DFT results

r2SCAN meta-GGA gives CdHg$_{6}$Te$_{8}$Zn (Pm) an alloy formation enthalpy from the Pmn21 parent compounds CdHg$_{3}$Te$_{4}$ and ZnHg$_{3}$Te$_{4}$ of 1.919 meV atom⁻¹.